Simulation summary

formula & space group & method & remark & excess enthalpy over a mechanical mixture of Fm$\bar{3}$m Ba$_{2}$SnBiO$_{6}$ and Fm$\bar{3}$m Sr$_{2}$SnBiO$_{6}$ [meV per atom] \\
\hline
BaBiO$_{6}$SnSr & F$\bar{4}$3m, #216 & OFR2 & doubtful: the cell and its end members may not have kept one structure & 2.000 \\